Calculated properties

We ran G0W0 from r2SCAN on SrPdPb (Pnma) (start: r²SCAN) and found that its G0W0 quasiparticle lifetime of electrons 2 eV above the Fermi level is 8.4 fs, its G0W0 electron inelastic mean free path at 2 eV is 2.7 nm, its hot-hole lifetime at 2 eV (G0W0) is 6.7 fs, its hole IMFP at 2 eV (G0W0) is 1.5 nm and its G0W0 electron inelastic mean free path at 5 eV is 0.6 nm.